DFT results

the gas-phase reaction PF3 → PF2 + F by CCSD(T)//PBE0-D3(BJ) → reaction enthalpy for bond cleavage at 298 K 546.3 kJ/mol
monoclinic HfO2(-111) with hydroxyl coverages of 2.3 OH/nm² (terminal) and 2.3 OH/nm² (bridging), reaction O-H* + Ta(NtBu)(NEt2)3 → O-Ta(NtBu)(NEt2)2* + HNEt2 (first ligand exchange), A = 1.31 nm² per surface cell by HSE06-D3(BJ)//r2SCAN+rVV10 (remark: r2SCAN+rVV10 missed its lab check on barriers) → barrier height referenced to the adsorbed state 0.29 eV, transition-state energy relative to the separated reactants -1.85 eV, reverse activation energy from the adsorbed products 0.22 eV, overall barrier height, largest energy difference between any state and a later, higher one, counting desorption 1.17 eV
otherwise H-covered 4H-SiC(0001), reaction SiH3Cl(g) → SiH3* + Cl* (dissociative adsorption) at two neighbouring top atoms (bare Si and bare Si), A = 0.98 nm² per surface cell by r2SCAN+rVV10 (remark: not checked against measurements; its electronic state is in doubt) → adsorption energy prior to reaction, negative for binding -0.25 eV, energy change on going from the separated reactants to the product -3.19 eV
Pt(acac)2 on clean Cu(111), adsorbed as the whole molecule, 0.67 per square nanometre by r2SCAN+rVV10 → closest bonding distance of adsorbate Pt to surface Cu 2.95 Å, largest Pt-O bond length change upon adsorption 0.013 Å
an isolated pair of neutral Sr and Sn atoms, lowest electronic state found, head-on collision, by centre-of-mass energy by scalar-relativistic LDA (remark: not checked against measurements) → apsis of the collision at 1000 eV 0.691 Å, apsis of the collision at 3000 eV 0.4855 Å
InGaZnO4 with an amorphous structure, Ga atom (with a share of the trapped electrons; neighbours O at 1.91 and 1.98 Å; nearest metal Zn at 2.57 Å; 2.39 Å from the defect) at an O vacancy holding one H (charge -1; as H on metal; the missing O was bonded to 3 In and 1 Ga; nearest metals In at 2.1 Å, In at 2.3 Å, Ga at 2.4 Å, In at 2.6 Å and Ga at 3.7 Å) by r2SCAN meta-GGA (remark: not checked against measurements; a learned potential made the glass; metals trap two of the electrons, and in HSE06 such forms are almost never as stable as charge +1; without the cell's charged background, about 0.2 eV higher per unit of positive charge; with the core hole its sign may differ) → initial-state chemical shift of the Ga 1s binding energy from its mean in the defect-free film 0.34 eV, Ga 1s binding energy shift in the initial-state approximation, relative to the same atom without the defect 0.02 eV
gaseous VEtCl3, name: trichloro(ethyl)vanadium by ωB97M-V without VV10//ωB97X-D3(BJ) (remark: not checked against measurements) → average static electronic dipole polarizability 16.0 Å³
surface-hydroxylated (0001) α-Al2O3 (areal density of bridging OH = 15.3 nm⁻²), adsorbed product of the step O-H* + Ru(EtCp)2 → O-Ru(EtCp)* + EtCpH, at a coverage of 0.73/nm² by r2SCAN on r2SCAN+rVV10 geometries (remark: the product may have lower forms) → ΔVL on adsorption with respect to the adsorbate-free substrate 0.48 eV
SiH* on Ir(111), in-plane cell area 1.03 nm² by optB88-vdW//rev-vdW-DF2 (remark: lies above a mixture of thinner and denser layers in rev-vdW-DF2) → mean formation energy per adsorbate at 11.6 per nm², against SiH4(g) and H2(g) -1.23 eV, mean formation energy per adsorbate at 13.6 per nm², against SiH4(g) and H2(g) -0.89 eV
splitting of chemisorbed MoO2Br2 into adsorbed MoO2Br and a bromine adatom on Si-terminated MoSi2(112) with the tetragonal structure by harmonic transition-state theory on rev-vdW-DF2 (remark: this method missed its lab check on barriers; the surface itself rearranges) → common logarithm of the rate constant of the back reaction in s⁻¹ per site, at 300 °C and unit coverages 1.9
oxygen vacancy (V_O) close to the interface between amorphous HfO2 and amorphous InGa3Zn2O8, a-HfO2 side of interface 1, d = 2.0 Å by HISS (remark: one site in one model; shallow levels aren't counted; includes a wider rearrangement of the stack; a lower structure may be missing) → Fermi-level-independent charge state in the band gap of amorphous InGa3Zn2O8 2 e
an antiparallel bilayer of SnS2 in AbC AcB stacking, sites lettered from the bottom, anions in capitals, in an applied vertical field D/ε0, positive upward, atoms held fixed, steps are vacuum above minus below, without the applied field's own drop by rev-vdW-DF2 (remark: not checked against measurements) → potential jump in a -2 V/nm applied perpendicular field -1949.9 mV, potential jump in a -1 V/nm applied perpendicular field -965.3 mV, potential jump in a -0.4 V/nm applied perpendicular field -374.9 mV, potential jump in a 0 V/nm applied perpendicular field 18.7 mV, potential jump in a 0.4 V/nm applied perpendicular field 412.4 mV, potential jump in a 1 V/nm applied perpendicular field 1002.9 mV
Al on Zr's site in a stack of orthorhombic Hf0.5Zr0.5O2 between W(001) electrodes with 6.0 more O per nm², 7.5×10¹³ defects/cm² in orthorhombic Hf0.5Zr0.5O2, on a site with 7 O neighbors, 3.1 Å from the electrode's surface plane at interface 1 by r2SCAN meta-GGA (remark: one site in one model; not checked against measurements) → E_form at the electrode's E_F, chemical potentials from fcc Al and hcp Zr 1.68 eV
the aqueous cleavage of the Si-O bond of Si(OH)3-OSi(OH)3 (a cluster model of SiO2) by HF2⁻, no further explicit waters, etchant at 1 mol/L, associative path by ωB97M-V/SMD//B3LYP-D4 (remark: this method missed its lab check; with so few waters the separated reactants lie too high, so the etchant seems too reactive) → Δ‡G at 25 °C (greatest increase from the reactants or any preceding local minimum) 43.9 kJ/mol, log10 k (Eyring, per bond, k in s⁻¹, 25 °C, 1 M etchant) 5.1, decimal logarithm of the second-order Eyring rate coefficient per bond in dm³ mol⁻¹ s⁻¹ at 25 °C and infinite dilution 8.7
a single Mg adatom at a close-packed step of Mo(110) by RPBE → relative energy of the lower-edge step site (terrace = 0) -0.574 eV
C54 TiSi2 (space group Fddd), O migration by the interstitial mechanism, path: the lowest for long-range travel along one line by GGA-PBEsol (remark: a rival form or path lies close; not checked against measurements) → E_m(ΔV/V_0 = -1.5%, hydrostatic strain) 0.435 eV, E_m(ΔV/V_0 = +1.5%, hydrostatic strain) 0.377 eV, migration energy at -2% biaxial strain in the (001) plane 0.686 eV, migration energy at +2% biaxial strain in the (001) plane 0.172 eV, E_m under [100] uniaxial stress at -1% strain 0.414 eV, E_m under [100] uniaxial stress at +1% strain 0.396 eV
beta-silicon nitride, N self-interstitial, net charge -3 e by r2SCAN meta-GGA → mean Bader charge on 3 N atoms at 4.4 Å from the defect centre -2.21 e, q_Bader(N) for one atom 5.2 Å from the defect center -2.32 e, mean Bader charge on 3 Si atoms at 5.2 Å from the defect centre 3.07 e
Si–Ge bond oxidation by aqueous H2O2/HCl in the Si(GeH3)(OH)2-GeH3 cluster model of SiGe, microsolvated by 3 additional waters, 1 M etchant with its components preassociated, oxidation via a stepwise route by PBE0-D3(BJ)/SMD//B3LYP-D4 (remark: this method missed its lab check; ωB97M-V's barriers for Ge and SiGe are far above those from measured etch rates) → Δ‡G at 25 °C (greatest increase from the reactants or any preceding local minimum) 78.8 kJ/mol, log10(k_Eyring/s⁻¹) per bond at 25 °C with 1 mol/L pre-associated etchant -1.0
α-cristobalite SiO2(101) with 4.9 single silanols per nm², band of the antisymmetric deformation of CH3 bonded to O (2 modes per cell) at the reacting site after the step O-H* + Si(nPr)(OMe)3 → O-Si(nPr)(OMe)2* + MeOH, 1.6 nm² cell by r2SCAN+rVV10 (remark: such values missed their lab check in r2SCAN+rVV10; the product may have lower forms) → lowest harmonic frequency in the band 1485 1/cm, ν̃_harm of the band's highest-wavenumber component 1496 1/cm
ZrCl + I⁺ + 2e⁻ channel in the electron ionization of gas-phase ZrClI by B2GP-PLYP-D3(BJ)//ωB97X-D3(BJ) (remark: not checked against measurements; includes a large, rough spin-orbit shift; a ground state's spin is unsure) → 0 K thermochemical threshold energy 14.35 eV
tantalum phosphide (space group I4_1md, No. 109), freestanding 1.09-nm-thick (112)-oriented thin film, asymmetric slab of 10 atomic layers, Ta-terminated top surface, T = 300 K, transport along [11-1] by r2SCAN meta-GGA (remark: not checked against measurements; magnetic here, unlike the bulk, perhaps spuriously; functionals differ widely on its moments) → width-normalised ballistic conductance for a chemical potential shift of -0.2 eV 1.75 G₀/nm, width-normalised ballistic conductance for a chemical potential shift of -0.1 eV 2.50 G₀/nm, width-normalised ballistic conductance for a chemical potential shift of +0.1 eV 3.25 G₀/nm, width-normalised ballistic conductance for a chemical potential shift of +0.2 eV 2.82 G₀/nm
adsorbate-free Ru(0001), surface Ru atom (bonded to 9 Ru, and to O of the adsorbate; level with the adsorbate-free surface's top heavy atom; one of 3 alike) beside intact adsorbed Si(OEt)4, at a coverage of 0.99/nm² by PBEsol ΔSCF on r2SCAN+rVV10 geometries (remark: its lab check passed, but had no case like this) → Ru 3d5/2 binding energy (referenced to the Fermi level, calibrated to one measured line) 279.79 eV, ruthenium 3d5/2 core-electron binding energy shift (ΔCEBE) from the same level in the substrate -0.20 eV
H/Si(001)-(2×1) with ε∥ = −1.5%, reaction GeH4(g) + H* → GeH3* + H2(g) (exchange with a surface group; the molecule's Ge atom gives one of its own H atoms to the leaving group, and takes the surface's) at a surface Si atom, A = 2.29 nm² per surface cell by transition-state theory on ωB97M-V//r2SCAN+rVV10 with a CCSD(T) cluster correction (remark: not checked against measurements; a lower path may exist) → log10 of the reaction rate per free site in s⁻¹ from the gas at 1 Torr and 400 °C -10.2, log10 of the reaction rate per free site in s⁻¹ from the gas at 1 Torr and 600 °C -6.6, log10 of the reaction rate per free site in s⁻¹ from the gas at 1 Torr and 800 °C -4.3, log10 of the reaction rate per free site in s⁻¹ from the gas at 1 Torr and 1000 °C -2.7, log10 of the rate constant in s⁻¹ from the adsorbed state at 400 °C -2.7
the reaction Ti(CH3CH(CH2)CH3)Br3* → Ti(CH3C(CH2)CH3)Br3* + H* on Al-terminated Al3Ti(110) by RPBE//rev-vdW-DF2 (remark: further bonds break past the saddle) → forward activation barrier from the adsorbed reactant 0.76 eV
wurtzite beryllium oxide, relaxation time approximation (RTA), T = 300 K by HSE06 (partly with r2SCAN force constants) + Boltzmann transport (3- and 4-phonon and isotope scattering) → frequency up to which the spectral thermal conductivity integrates to 10% of κ_lat 2.6 THz, frequency up to which the spectral thermal conductivity integrates to 50% of κ_lat 11 THz, frequency up to which the spectral thermal conductivity integrates to 90% of κ_lat 16 THz
ZnTe (space group F-43m), H on Te's site by HSE06 hybrid DFT (remark: this method missed its lab check on levels) → ZPL position for hole capture by a center of charge -2 1.96 eV, E_rel (h⁺ capture at q = -2) 0.49 eV, average vibrational quantum for hole capture by a center of charge -2 18 meV, classical NMP hole-capture barrier (initial charge state -2) 1.11 eV, peak emission energy E_em for hole capture at charge -2 (if radiative) 1.47 eV, spectral width of the emission at room temperature (h⁺ capture, initial q = -2) 0.38 eV
a-InGaZnO (In:Ga:Zn = 5:1:6) with one O atom replaced by N, 3-fold O site, pre-defect distances 1.90/1.93 Å to Zn and 2.09 Å to In by r2SCAN meta-GGA (remark: a learned potential made the glass; not checked against measurements, and a related check on crystals missed; the RPA puts such levels lower in energy; one site in one model) → (+1/-1) thermodynamic transition level below the conduction band edge 0.48 eV
GaMe3 adsorbed on bare β-Ga2O3(010), adsorbed as the whole molecule, 0.73 per square nanometre by r2SCAN+rVV10 (remark: the surface is metastable, as it has a lower form; at best metastable, as a reacted form is lower in r2SCAN+rVV10) → E_def(surface) 0.23 eV, adsorbate preparation energy 0.37 eV, interaction energy of adsorbate and substrate frozen in their adsorbed geometries -2.13 eV, non-local van der Waals contribution to the adsorption energy -0.45 eV
Cu2O(100) with 5.6 bridging OH/nm² (model of native copper oxide), reaction C6H11O* + H2O → C6H12O + OH* at a full inhibitor layer of 3-hexyne (bound by hexyne + H* → C6H11*; 2.8 per nm²), 1.43 nm² slab cell, gas phase at 10 Pa by transition-state theory on HSE06-D3(BJ)//r2SCAN+rVV10 (remark: r2SCAN+rVV10 missed its lab check on layers' densities and losses; the adsorbed and transition states count from slightly different forms of the surface; the reference surface relaxed to a lower form) → Arrhenius parameter E_a for the rate constant from the adsorbed state at 250 °C 0.89 eV, log10 of the surface reaction rate constant relative to the adsorbed state, k in s⁻¹, T = 250 °C 3.5
amorphous WO3 slab with a surface OH density of 4.1 per nm², modeling the native oxide on tungsten, reaction Hf(MeCp)2Me(OMe) → Hf(MeCp)2(OMe)* + Me* (Hf(MeCp)2Me(OMe) = methoxo(methyl)bis(methylcyclopentadienyl)hafnium), 1.46 nm² slab cell, gas phase at 10 Pa by transition-state theory on optB88-vdW//r2SCAN+rVV10 (remark: r2SCAN+rVV10 missed its lab check on sticking probabilities; a lower path may exist; one patch of a glass that a learned potential made; with estimated vibrations) → log10 of the surface reaction rate constant relative to the adsorbed state, k in s⁻¹, T = 250 °C 0.1
the reaction SiF2CH3* → SiFCH3* + F* on W(110) by rev-vdW-DF2 (remark: not checked against measurements) → energy of reaction with all species adsorbed separately 0.16 eV
SiO2 etching in water (cluster Si(OSiH3)F2-OSiH3, Si-O bond broken by 2 HF), explicit solvation by 3 extra waters, 1 molar etchant in preassociated form, associative channel by r2SCAN-D4/SMD//B3LYP-D4 (remark: this method missed its lab check) → complexation free energy at 25 °C (reactant complex minus separated reactants) 30.2 kJ/mol, G(TS1) − G(separated reactants) for Si–F formation at 25 °C 37.1 kJ/mol, G(first intermediate, adduct) − G(separated reactants) at 25 °C 24.1 kJ/mol, ΔG of the second intermediate vs. separated reactants (adduct, 25 °C) 38.9 kJ/mol, Gibbs energy ΔG of the Si–O bond-breaking transition state TS3 at 25 °C referenced to infinitely separated reactants 48.3 kJ/mol, G(product complex) − G(separated reactants) at 25 °C 7.9 kJ/mol